DFT results

formula & space group & method & surface V_Te formation energy [eV] \\
\hline
Bi1 Sb3 Te6 & No. 160 & r2SCAN+D4 & 0.69 \\